DFT (r2SCAN) run on Ru (P63/mmc), cleavage through a sheet of interstitial H in the (0001) plane, 3.95 H per nm² or 1 per 4 primitive cells of the plane, neutral cell, cut between atomic planes 2.13 Å apart, with H in the crystal before cleaving finished: Bader charge of H = -0.22 e, shortest H-Ru distance = 1.935 Å, expansion normal to the sheet = -0.02 Å
r²SCAN on r²SCAN+rVV10 geometries run on borophosphosilicate glass with three B and two P to 14 Si (modelled as Si28B6P4O75), reaction B-O + H2O → B-OH + H-O of one molecule with one B-O bond, at one 1.37 Å bond picked for a low transition state, with the attacked B bonded to 3 O, and the leaving O to 1 B and 1 Si at an angle of 123° to the bond (remark: not checked against measurements; the glass is a bond-switching model) finished: energy of the molecule beside the bond before it reacts (relative to the free gas and the empty glass) = -0.52 eV
a collision-limit estimate on r²SCAN-D4//PBE0-D3(BJ) run on gas-phase reaction HfFCl3 → HfCl3 + F (remark: not checked against measurements) finished: log10 of an upper bound on the high-pressure rate constant in s⁻¹ (200 °C) = -55.8, log10 of an upper bound on the high-pressure rate constant in s⁻¹ (300 °C) = -43.1, log10 of an upper bound on the high-pressure rate constant in s⁻¹ (400 °C) = -34.3
DFT (r2SCAN) run on amorphous indium gallium oxide with an atomic In:Ga ratio of 1:1, O atom (bonded to 2 In and 1 Ga; to 3 In and 1 Ga without the defect; 3.62 Å from the defect) at interstitial H (charge +1; as a hydroxyl; nearest metals Ga at 2.4 Å, In at 2.7 Å, In at 2.8 Å, Ga at 3.1 Å and Ga at 3.3 Å) (remark: not checked against measurements; a learned potential made the glass; without the cell's charged background, about 0.2 eV higher per unit of positive charge; with the core hole its sign may differ) finished: initial-state O 1s binding-energy shift (relative to its element's mean in the defect-free film) = -0.58 eV, initial-state O 1s binding-energy shift (relative to the same atom without the defect) = -0.34 eV
hybrid DFT (HSE06) run on c-boron monophosphide, Fᵢ finished: distance from the F atom to its nearest neighbour, B (charge +1) = 1.46 Å, distance from the F atom to its nearest neighbour, B (charge 0) = 1.42 Å
r²SCAN ΔSCF on r²SCAN+rVV10 geometries run on clean Cu(111) surface, O atom (bonded to C, and to Cu of the surface) of intact adsorbed tBuCOOH, coverage 1.14 × 10¹⁴ cm⁻² (remark: its lab check passed, but had no case like this) finished: core-level O 1s binding energy (from the Fermi level, calibrated to one measured line) = 532.12 eV
PBEsol ΔSCF on r²SCAN+rVV10 geometries run on α-cristobalite SiO₂(101) surface with 4.9 single silanol groups per nm², Hf atom (in C12H14Hf; bonded to 10 C, and to O of the surface) of the adsorbed product of the step O-Hf(MeCp)2(OMe)* + H → O-Hf(MeCp)2* + MeOH (earlier: Hf(MeCp)2Me(OMe) binds at O-H and loses Me as CH4), coverage 0.61 × 10¹⁴ cm⁻² (remark: not checked against measurements; the product may have lower forms; about the mean of a spin-split line; less sure for a transition metal in a compound) finished: core-level Hf 4f7/2 binding-energy shift (relative to Hf bonded to O and 11 C in gaseous Hf(MeCp)2Me(OMe)) = 0.02 eV
ωB97M-V//ωB97X-D3(BJ) run on addition reaction VOCl₃ + H₂ → VH(OH)Cl₃ in the gas phase (remark: not checked against measurements) finished: reaction enthalpy at 298 K = 96.5 kJ/mol, Gibbs energy of reaction at 100 °C and 1 bar = 134.8 kJ/mol, Gibbs energy of reaction at 200 °C and 1 bar = 145.3 kJ/mol, Gibbs energy of reaction at 300 °C and 1 bar = 155.9 kJ/mol, Gibbs energy of reaction at 400 °C and 1 bar = 166.4 kJ/mol
PBE0-D3(BJ)//ωB97X-D3(BJ) run on gas-phase negative ion formation via e⁻ + WFCl₅ → WFCl₄⁻ + Cl (remark: not checked against measurements) finished: thermochemical threshold energy at 0 K = -0.84 eV
r²SCAN on r²SCAN+rVV10 geometries run on hydrogen-passivated Si₀.₅Ge₀.₅(100)-2×1 surface (one H on each dimer atom), surface Si atom (bonded to 3 Ge, and to O of the adsorbate; level with the adsorbate-free surface's top heavy atom) beside reacted butanal (turned into C4H9O (with H from the slab, on Si)), coverage 0.82 × 10¹⁴ cm⁻² (remark: one random arrangement of the alloy; other products may be lower) finished: Bader charge of Si (ground state) = 1.20 e, Bader charge of Si (with the core hole, counting its charge) = 0.46 e
HSE06 on r²SCAN geometries run on amorphous InGaZnO₄ cooled from the melt at 270 K/ps, O atom (bonded to 2 In and 1 Ga; 3.44 Å from the defect) at an O vacancy (charge 0; the missing O was bonded to 2 In and 1 Ga; nearest metals In at 1.7 Å, In at 2.1 Å, Ga at 2.4 Å, Ga at 3.1 Å and Ga at 3.4 Å) (remark: such values missed their lab check; a learned potential made the glass; the structure isn't a minimum in HSE06) finished: quadrupole coupling C_Q of ¹⁷O = 6.05 MHz
scalar-relativistic r²SCAN run on two-atom system of uncharged He and Au in free space, lowest electronic state found, head-on collision, vs. center-of-mass energy (remark: not checked against measurements) finished: distance of closest approach (at 1000 eV) = 0.3054 Å, distance of closest approach (at 3000 eV) = 0.1864 Å
r²SCAN+rVV10//rev-vdW-DF2 run on reaction Mo(CH2CHCH2)Cp(CO)2* → Mo(CH2CHCH2)Cp(CO)* + CO* on Mo(110) precovered with 1.1 (Cp) per nm², cell cross-section 1.75 nm^2 (remark: the same calculation in rev-vdW-DF2 missed its lab check on clean surfaces' barriers) finished: energy of the transition state relative to the gas-phase reactant = -5.45 eV, energy of the transition state less that on the clean surface, both relative to the gas = -0.12 eV
TASK on r²SCAN geometries run on In2O3 (Ia-3) with Al on 6.25% of the In sites (1.9×10²¹ cm⁻³), periodic array of neutral dopants, site beside 6 O, at the undoped r2SCAN lattice, site symmetry -3, no spin-orbit coupling (remark: not checked against measurements; another form is close in energy, and other methods may prefer it; other states lie between the host-like edges) finished: theoretical gap between the doped cell's filled and empty bands (at the sampled k-points) = 2.617 eV
PBEsol at r²SCAN's lattice run on monoclinic HfO2 (P21/c), Sn on Hf's site next to interstitial H, charge -1, C1 symmetry finished: mean distance from H to 2 Hf neighbours (for the defect's H) = 2.064 Å
rev-vdW-DF2 run on Hhfac adsorbed on Rh(111), Hhfac: hexafluoroacetylacetone (enol) finished: zero-point energy change on adsorption = -0.03 eV, net Bader charge on the adsorbate = -0.74 e, work function change on adsorption (one adsorbate per 1.57 nm²) = 0.16 eV, highest harmonic wavenumber of the adsorbate = 3054 cm-1